Computed values

| Formula | Symmetry | System | Theory | Remark | Result |
|---|---|---|---|---|---|
| Sc2GeN | P6_3/mmc, No. 194 | - | r2SCAN | - | mean imaginary relative permittivity ε″ due to interband transitions in the 800–2500 nm range 26.6; volume-normalized absorption cross-section of a small spherical particle in water, averaged over λ = 700–1350 nm 5.5 μm² per μm³; volume-normalized absorption cross-section of a small spherical particle in water, averaged over λ = 400–700 nm 16.7 μm² per μm³ |
| RbErO2 | R-3m, No. 166 | - | full matrix elements in PBEsol, on HSE06's bands | - | full-matrix-element electron mobility 51 cm² V⁻¹ s⁻¹ |
| Zr4Pt2N | Fd-3m, No. 227 | - | r2SCAN+rVV10 | - | incompressibility 188 GPa |
| Hg2BeTe3 | Cmc21 | - | r2SCAN+rVV10 | - | incompressibility 48 GPa |
| Ca4RuO6 | R-3c, No. 167 | - | r2SCAN | - | cell volume per atom 13 Å^3/atom |
| ZrTe | P-6m2 | - | r2SCAN+rVV10 | - | rigidity modulus 61 GPa; Young's modulus 152 GPa |
| Li3Co3Ge6O16 | P21 | - | r2SCAN+U, for one domain at 0 K | - | magnitude of the longitudinal piezoelectric coefficient d_33 along c 0.0 pC/N |
| AgSb3 | R-3m, No. 166 | - | r2SCAN+rVV10 | - | rigidity modulus 25 GPa; Young's modulus 66 GPa |
| LaGaSe2 | R-3m, No. 166 | - | r2SCAN | - | density 5.12 g/cm3; decomposition energy (negative if stable) 194 meV atom⁻¹; cohesive energy of the solid 4.40 eV/atom |
| Sr2La2O5 | Cmcm, No. 63 | - | PBE0 | - | magnetic moment 0.0 μB per atom |
| BaSnS2 | P2_1/c, No. 14 | - | HSE06 | - | κ_ph at 300 K along the most thermally conductive direction, from the BTE at the HSE06 level 1.81 W m⁻¹ K⁻¹ |
| monoclinic Nb6C5 | - | - | r2SCAN with the coupling to phonons | - | electronic heat capacity coefficient γ_el (r2SCAN functional) 14.63 mJ/(mol K²) |
| Zr2Sb3 | R-3, No. 148 | - | r2SCAN | - | formation energy -0.5 eV/atom |
| K3AsSe3 | P213 | - | Boltzmann equation in r2SCAN+rVV10 | - | wave-like tunneling fraction of the lattice thermal conductivity at 300 K from the Boltzmann transport equation with r2SCAN 41.75 %; lattice thermal conductivity anisotropy ratio κ_max/κ_min at 300 K (BTE, r2SCAN) 1.00; minimum over directions of the lattice thermal conductivity κ_l at 300 K from r2SCAN Boltzmann transport 0.35 W m⁻¹ K⁻¹; average phonon linewidth-to-frequency ratio at 300 K from the Boltzmann transport equation with r2SCAN 5.10 %; orientation-averaged phonon thermal conductivity at 300 K from r²SCAN Boltzmann transport calculations 0.35 W m⁻¹ K⁻¹ |
| YGa2 | P6/mmm | (11-20) surface | r2SCAN | - | work function 4.3 eV |
| CaLaFeMoO6 | Pc, No. 7 | - | r2SCAN+U | - | highest magnetic moment on any atom 3.94 μB; saturation magnetisation μ_0M_s 0.29 T; energy gain of the FM state over the most stable alternative spin configuration -102 meV per magnetic atom |
| Co6H | P-31m | wavelength: 633, thickness: 10 | r2SCAN, for the best-conducting or the mean polarisation | above a zero of ε1 at 6.26 eV that is too damped to count | lowest plasmon resonance energy (max-conductivity or avg. polarization) 14.85 eV |
| Zr2Ge | I4/mcm | - | r2SCAN | - | ρ(300 K) for 8 nm × 8 nm wire (r2SCAN, SOC-corrected where applicable) 17.9 μΩ·cm; Drude relaxation time at 300 K (r2SCAN, with any spin-orbit correction) 16.5 fs; ρ_ph(77 K) from Ziman's formula (r2SCAN, with any SOC correction) 2.90 μΩ·cm; bare plasma frequency from the r2SCAN functional, after any correction for spin-orbit effects 3.73 eV; d ln ρ_e-ph/dT at T = 300 K (r2SCAN, SOC-corrected where applicable) 0.368 % per K; ratio of worst-direction to best-direction resistivity in r2SCAN, after any SOC correction 2.77 |
| Nb2Te2Se | C2/m | - | r2SCAN+rVV10 | - | cell volume per atom 23 Å^3/atom |
| SmCu2Si2 | I4/mmm, No. 139 | - | r2SCAN | - | formation energy -0.6 eV/atom |
| MgOsO4 | Cmmm, No. 65 | - | r2SCAN | - | formation energy -1.7 eV/atom |
| NaTlTe | P4/nmm | (102) surface | r2SCAN+rVV10 | - | surface energy 0.3 J/m² |
| Mg2TeO5 | Cmcm, No. 63 | - | HSE06 | - | cell volume per atom 12 Å^3/atom |
| InAl2As3 | Cc, No. 9 | - | r2SCAN+rVV10 | - | density 4.48 g/cm3; decomposition energy (negative if stable) 3 meV atom⁻¹; cohesive energy of the solid 3.74 eV/atom |
| AgZnGaS3 | C222 | temperature: 300, bands: hse06, carriers: holes, doping: 19 | AMSET without the carriers' screening of phonons (r2SCAN's bands fitted to HSE06's, with spin-orbit coupling) | - | μ_h (AMSET, 300 K) 28 cm² V⁻¹ s⁻¹; hole drift mobility along the second-best axis at T = 300 K from AMSET 28 cm² V⁻¹ s⁻¹; Fröhlich scattering fraction for holes in the impurity-free crystal at 300 K 94 %; intrinsic hole–polar-phonon scattering rate at 300 K 61.4 per ps; AMSET carrier mobility at a p-type doping level of 10¹⁹ cm⁻³ and T = 300 K 16 cm² V⁻¹ s⁻¹; p-type conductivity at p = 10¹⁹ cm⁻³ and 300 K (AMSET) 26 S/cm |
| Y2GeP | Cmcm, No. 63 | (131) facet | r2SCAN | - | surface energy 1.1 J/m² |
| Ba2CuScO4 | P4/mmm, No. 123 | temperature: 300, carriers: holes, doping: 19 | r2SCAN+U | - | effective polar optical phonon energy ħω_po 47 meV; longitudinal elastic stiffness given to AMSET 147 GPa |
| YNiB4 | I4/mmm, No. 139 | - | r2SCAN | - | principal plasma energy ratio ħω_p,mid/ħω_p,max 0.97; flat-surface solar absorptance 49 %; luminous transmittance in daylight (10 nm film) 31 %; localized surface plasmon resonance quality factor −ε_1/ε_2 at 633 nm 0.00; reflectance (633 nm) 50 %; absolute reflectance anisotropy between polarizations at 633 nm 8 points |
| Hg2WO4 (mercurous tungstate) | C2/c, No. 15 | temperature: 900, carriers: holes, doping: 19 | r2SCAN+U | - | effective polar optical phonon energy ħω_po 32 meV; longitudinal elastic stiffness given to AMSET 91 GPa |
| MnTi2S6 | P-3m1, No. 164 | - | r2SCAN+U | - | formation energy -1.1 eV/atom |
| HgCdSeS | R3m | - | r2SCAN | - | theoretical minimum vertical gap between the valence and conduction bands 0.19 eV |
| LuNiAl2 | Cmcm, No. 63 | - | r2SCAN | - | r.m.s. velocity on the Fermi surface 5.47 10⁵ m/s; ω_p,a 5.09 eV; ω_p,b 3.95 eV; c-axis plasma frequency 3.33 eV |